Calculated properties

| Compound | Case | Theory | Remark | Zinc-67 quadrupolar coupling C_Q [MHz] |
|---|---|---|---|---|
| a-InGaZnO₄ at a low density of 5.24 g/cm³ | Zn atom (bonded to 4 O; 3.80 Å from the defect) at interstitial H (charge +1; as a hydroxyl; nearest metals In at 2.6 Å, In at 2.7 Å, Ga at 3.0 Å, Ga at 3.1 Å and Zn at 3.1 Å) | HSE06 on r²SCAN geometries | such values missed their lab check; a learned potential made the glass | 16.5 |